With PBEsol on HSE06 geometries, we obtain for a Mg-for-B substitution (MgB) in h-boron nitride (space group P6$_{3}$/mmc) (at the measured lattice, charge +1, spin 1, about C3v symmetry, nucleus: B with 3 N at 1.44 to 1.45 Å, 3.43 Å from the atom with the most spin, mean of 3 alike) a ¹¹B Fermi contact term A$_{iso}$ of 0.00 MHz, an axial part b of the boron-11 hyperfine tensor (where A∥ = a + 2b) of 0.28 MHz, a ¹¹B nuclear quadrupole coupling eQV_zz/h of 3.46 MHz and a Voronoi spin population of the atom of 0.000 electrons.